Compound; Symmetry; Functional; Calculated band-gap energy [eV]; expt.
La2NiO4; I4/mmm, tetragonal; hybrid DFT (HSE06); 2.6; band gap 4.0 eV (K2NiF4 type)
CaBeB2O5; P2_1/c, monoclinic; hybrid DFT (HSE06); 7.6; -